Compound & Symmetry & Functional & Average nearest-neighbor distance at the 4-coordinate Sc site [Å] \\
\hline
monoclinic ScInAl$_2$O$_6$ & Cm & r2SCAN & 2.051 \\
ScB3N4 & Cm & r2SCAN & 2.113 \\
Ag2ScAlS2Te2 & No. 5 & HSE06 & 2.623 \\
monoclinic CuHg$_2$ScSe$_4$ & Cm & r2SCAN & 2.605 \\